[DFT (PBE)] Ge1 Ni3 Pd1 Si1 in No. 51, at a pressure of 1.5 GPa: lattice constant a = 4.994 Å, lattice constant b = 3.691 Å, lattice constant c = 8.140 Å, density = 8.482 g/cm³, mean distance to the nearest neighbour = 2.386 Å, shortest distance from Pd to its first shell of neighbours = 2.427 Å
[DFT (PBE)] La1 O3 Sc1 in No. 156: lattice constant a = 3.711 Å, lattice constant c = 5.945 Å, density = 5.431 g/cm³, mean distance to the nearest neighbour = 2.197 Å; vs experiment: La1 O3 Sc1 (perovskite, Pnma): density 5.786 g/cm³ (from unit-cell volume)